Computed values

Tl2In2SbTe3 (Imm2); GGA-PBEsol; crystal density 7.993 g/cm³; average distance from each atom to its closest neighbor 3.003 angstrom; lattice parameter a 6.162 angstrom; b-axis lattice constant 6.257 angstrom; lattice parameter c 12.32 angstrom; average distance from the Tl site to its 6 nearest neighbors 3.131 angstrom
RuCrAs2 (Pmc2_1); GGA-PBEsol; crystal density 8.495 g/cm³; average distance from each atom to its closest neighbor 2.430 angstrom; lattice parameter a 3.444 angstrom; b-axis lattice constant 6.145 angstrom; lattice parameter c 5.595 angstrom; average distance from the As site to its 8 nearest neighbors 2.607 angstrom
Lu2AsBi (P4/nmm); r²SCAN; crystal density 8.755 g/cm³; average distance from each atom to its closest neighbor 2.779 angstrom; lattice parameter a 4.877 angstrom; lattice parameter c 10.11 angstrom; average distance from the As site to its 5 nearest neighbors 2.699 angstrom
Co2AgCu2In (P-6m2); r²SCAN; crystal density 9.207 g/cm³; average distance from each atom to its closest neighbor 2.516 angstrom; lattice parameter a 4.345 angstrom; lattice parameter c 5.159 angstrom; average distance from the Co site to its 14 nearest neighbors 2.786 angstrom
Cd3HgS4 (Pm-3m); r²SCAN; crystal density 6.753 g/cm³; average distance from each atom to its closest neighbor 2.736 angstrom; lattice parameter a 5.471 angstrom; average distance from the S site to its 6 nearest neighbors 2.736 angstrom
LaTiO3 (Imma); GGA-PBEsol; crystal density 6.508 g/cm³; average distance from each atom to its closest neighbor 2.073 angstrom; lattice parameter a 5.529 angstrom; b-axis lattice constant 7.774 angstrom; lattice parameter c 5.574 angstrom; average distance from the Ti site to its 6 nearest neighbors 1.984 angstrom
Cu2Sc3AlO8 (R-3m); r²SCAN; crystal density 4.365 g/cm³; average distance from each atom to its closest neighbor 1.961 angstrom; lattice parameter a 6.185 angstrom; lattice parameter c 14.37 angstrom; average distance from the Cu site to its 4 nearest neighbors 2.023 angstrom
Cs2NiBi2 (Cmcm); HSE; crystal density 6.120 g/cm³; average distance from each atom to its closest neighbor 3.037 angstrom; lattice parameter a 7.974 angstrom; b-axis lattice constant 14.86 angstrom; lattice parameter c 6.799 angstrom; average distance from the Ni site to its 4 nearest neighbors 2.621 angstrom
Zr3Pd2PtIn3 (P-62m); r²SCAN; crystal density 9.678 g/cm³; average distance from each atom to its closest neighbor 2.800 angstrom; lattice parameter a 7.465 angstrom; lattice parameter c 3.648 angstrom; average distance from the Zr site to its 13 nearest neighbors 3.144 angstrom
CdSnBr6 (P3); r²SCAN; crystal density 4.698 g/cm³; average distance from each atom to its closest neighbor 2.613 angstrom; lattice parameter a 6.835 angstrom; lattice parameter c 18.62 angstrom
La2O3 (Pnma); HSE; crystal density 6.863 g/cm³; average distance from each atom to its closest neighbor 2.402 angstrom; lattice parameter a 6.287 angstrom; b-axis lattice constant 3.588 angstrom; lattice parameter c 13.98 angstrom; mean radius of the first coordination shell around the lanthanum site 2.569 angstrom; vs expt.: La2O3 (P-3m1): density = 6.51 g/cm³ (approximate)
Ag3InSn2 (P6/mmm); GGA-PBEsol; crystal density 8.129 g/cm³; average distance from each atom to its closest neighbor 2.890 angstrom; lattice parameter a 5.736 angstrom; lattice parameter c 4.845 angstrom; average distance from the Ag site to its 10 nearest neighbors 2.895 angstrom